Calculated properties

Within r2SCAN, Cu₃AgO₄ (#69) is found to have a volume of 12 Å³ per atom.

CdBeSeTe (#160) was studied in PET-OMat-S+D3(BJ) (machine-learned potential), where its volume equals 25 Å³ per atom.